Calculated properties

With DFT-r2SCAN, we obtain for P impurity at the fcc Cu Σ9[1$\bar{1}$0](111)/($\bar{1}$$\bar{1}$5) asymmetric tilt grain boundary (most stable site, one solute atom per 1.00 nm²) a shortest P-Cu distance from the solute of 2.38 Å, a Bader partial charge of the P impurity atom of -0.56 e and a Voronoi volume of the P solute of 11.3 Å3.